Task: estimate the LAK on r2SCAN geometries result for a Ga atom (with a share of the trapped electrons; neighbours O at 1.85, 1.93 and 1.99 Å; nearest metal Ga at 2.47 Å; 1.46 Å from the defect) at an O vacancy with one H 2.4 Å away (charge -1; as H on metal; the missing O was bonded to 4 Ga; the metals nearest to the vacant site are Ga at 1.2 Å, Ga at 1.5 Å, Ga at 3.2 Å, Ga at 3.4 Å and Ga at 3.4 Å) in Ga2O3 (amorphous) (remark: such values missed their lab check; a learned potential made the glass; metals trap two of the electrons).
Answer: quadrupole interaction constant C_Q of the ⁷¹Ga nucleus 25.9 MHz and EFG asymmetry parameter η 0.48

Q: What does r²SCAN give for a Ga atom (bonded to 5 O; 3.92 Å from the defect) at interstitial H (charge -1; as a hydroxyl; nearest metals Ga at 2.5 Å, Zn at 2.7 Å, In at 2.7 Å, Ga at 3.0 Å and In at 3.0 Å) in non-crystalline In–Ga–Zn oxide with [In]:[Ga]:[Zn] = 1:4:1 (remark: such values missed their lab check; a learned potential made the glass; it may ionize in a larger cell; metals trap two of the electrons, and in HSE06 such forms are almost never as stable as charge +1; includes a lasting rearrangement of the glass)?
A: The quadrupole interaction constant C_Q of the ⁷¹Ga nucleus is -18.8 MHz and the EFG asymmetry parameter η is 0.22.